Calculated properties

SiO2(101) surface (α-cristobalite) bearing 4.9 OH/nm² as single silanols, reaction Hf-O-H* + ZnEt2 → Hf-O-ZnEt* + C2H6 (next cycle's ligand exchange; following O-H* + HfCl4 → O-HfCl3* + HCl and then O-HfCl3* + H2O → O-HfCl2(OH)* + HCl and then O-HfCl2(OH)* + H2O → O-HfCl(OH)2* + HCl and then O-HfCl(OH)2* + H2O → O-Hf(OH)3* + HCl; the grafted Hf is bonded to one O and one OH of the surface), 1.63 nm² simulation cell / r2SCAN+rVV10 / d(H–C) at the TS (bond formed): 1.42 angstrom / d(Zn–O) at the TS (bond formed): 2.48 angstrom / TS bond length of the O–H bond that is cleaved: 1.25 angstrom / TS bond length of the Zn–C bond that is cleaved: 2.09 angstrom / lower bound on the size of the imaginary frequency along the reaction coordinate at the TS: 1176 cm⁻¹
β-Si3N4(0001) with mixed NH2 (6.0 per nm²) and NH (6.0 per nm²) termination, reaction Hf-N-H* + AlMe3 → Hf-N-AlMe2* + CH4 (next cycle's ligand exchange; following N-H* + HfCl4 → N-HfCl3* + HCl and then N-HfCl3* + NH3 → N-HfCl2(NH2)* + HCl and then N-HfCl2(NH2)* + NH3 → N-HfCl(NH2)2* + HCl and then N-HfCl(NH2)2* + NH3 → N-Hf(NH2)3* + HCl; the grafted Hf is bonded to one N and two NH2 of the surface), 1.50 nm² simulation cell / r2SCAN+rVV10 / d(H–C) at the TS (bond formed): 1.56 angstrom / d(Al–N) at the TS (bond formed): 2.01 angstrom / TS bond length of the N–H bond that is cleaved: 1.20 angstrom / TS bond length of the Al–C bond that is cleaved: 2.50 angstrom / lower bound on the size of the imaginary frequency along the reaction coordinate at the TS: 988 cm⁻¹
amorphous HfO2 with 6.7 OH per nm², reaction O-H* + AlMe2(OiPr) → O-AlMe(OiPr)* + CH4 (first ligand exchange), 1.19 nm² cell / r2SCAN+rVV10 (remark: one patch of a glass that a learned potential made) / d(H–C) at the TS (bond formed): 1.31 angstrom / d(Al–O) at the TS (bond formed): 1.80 angstrom / TS bond length of the O–H bond that is cleaved: 1.35 angstrom / TS bond length of the Al–C bond that is cleaved: 2.13 angstrom / lower bound on the size of the imaginary frequency along the reaction coordinate at the TS: 965 cm⁻¹
α-Al2O3(0001), hydroxylated, 15.3 bridging OH groups/nm², reaction O-H* + Ru(EtCp)(dmpd) → O-Ru(EtCp)* + Hdmpd (first ligand exchange; dmpd = 2,4-dimethylpentadienyl), 1.37 nm² simulation cell / r2SCAN+rVV10 (remark: the saddle covers only part of the step) / d(H–C) at the TS (bond formed): 1.09 angstrom / d(Ru–O) at the TS (bond formed): 2.50 angstrom / TS bond length of the O–H bond that is cleaved: 4.09 angstrom / TS bond length r(Ru–C), shortest of 5 bonds broken in the reaction: 2.20 angstrom / TS bond length r(Ru–C), longest of 5 bonds broken in the reaction: 3.92 angstrom / lower bound on the size of the imaginary frequency along the reaction coordinate at the TS: 47 cm⁻¹